Calculated properties

## Ni2Cu3 intermetallic (C2/m), (001) plane strained biaxially by -1.5%
r²SCAN results
energy relative to the unstrained cell: 4.487 meV/atom
mean in-plane stress, positive in tension: -4.199 GPa

## Fe2CoNi (P4/mmm), +1% biaxial strain in the (001) plane, other dimensions held
MEAM (force field) results
energy relative to the unstrained cell: 2.818 meV/atom
mean in-plane stress, positive in tension: 3.811 GPa

## ordered W0.75Mo0.25O3 (I4mm), -2.4% [110] uniaxial strain
r²SCAN results
energy relative to the unstrained cell: 5.942 meV/atom
uniaxial stress, positive in tension: -5.475 GPa

## InGa3Sb4 (P-43m), -2.25% biaxial strain in the (111) plane
RPBE results
energy relative to the unstrained cell: 9.912 meV/atom
mean in-plane stress, positive in tension: -2.223 GPa

## vacancy-ordered double perovskite Cs2SnCl6, (001) plane strained biaxially by -1.5%
PBEsol results
energy relative to the unstrained cell: 0.891 meV/atom
mean in-plane stress, positive in tension: -0.302 GPa

## Mo6AgS8 (R-3), +1.5% uniaxial strain along [1-100], other dimensions held
PET-MAD-S 1.6 (machine-learned potential) results
energy relative to the unstrained cell: 0.794 meV/atom
uniaxial stress, positive in tension: 0.932 GPa

## WTiNb2O8 (Pm), +1% uniaxial strain along [001]
PET-OMat-S (machine-learned potential) results
energy relative to the unstrained cell: 0.489 meV/atom
uniaxial stress, positive in tension: 1.349 GPa

## Zn6SeTe5 (P3m1), +2% uniaxial strain along [1-100]
Stillinger-Weber (force field) results
energy relative to the unstrained cell: 2.059 meV/atom
uniaxial stress, positive in tension: 1.188 GPa

## indium gallium aluminum antimonide InGa2AlSb4 (R3m), (0001) plane strained biaxially by -1.5%
PET-MAD-S 1.6 (machine-learned potential) results
energy relative to the unstrained cell: 4.173 meV/atom
mean in-plane stress, positive in tension: -1.528 GPa

## yttrium scandium indium nitride Y2ScInN4 (I4/mmm), biaxially strained by +2% in the (110) plane, cell otherwise fixed
PET-OMAD-S+D3(BJ) (machine-learned potential) results
energy relative to the unstrained cell: 12.72 meV/atom
mean in-plane stress, positive in tension: 7.623 GPa

## SnGeSi2O8 (C2), -1.5% biaxial strain in the (001) plane
LDA results
remark: doubtful: it includes the strain energy of another functional's geometry
energy relative to the unstrained cell: -5.127 meV/atom

## Li16Nb2N8O (R-3), biaxially strained by +1.6% in the (0001) plane, cell otherwise fixed
PBE results
energy relative to the unstrained cell: 2.586 meV/atom
mean in-plane stress, positive in tension: 2.971 GPa

## Na3BrI2 (P-3m1), (0001) plane strained biaxially by +3%
PET-OMAD-S (machine-learned potential) results
energy relative to the unstrained cell: 4.383 meV/atom
mean in-plane stress, positive in tension: 0.741 GPa

## ordered CdS0.5Se0.5 (P-4m2), +2% [100] uniaxial strain
PBEsol results
energy relative to the unstrained cell: 0.931 meV/atom
uniaxial stress, positive in tension: 0.843 GPa

## Ni2AsBi (P-6m2), (0001) plane strained biaxially by +1.5%
PET-MAD-S 1.6 (machine-learned potential) results
energy relative to the unstrained cell: 3.424 meV/atom
mean in-plane stress, positive in tension: 2.239 GPa

## rock salt LiCl, (111) plane strained biaxially by +3%
PBE results
energy relative to the unstrained cell: 6.585 meV/atom
mean in-plane stress, positive in tension: 1.937 GPa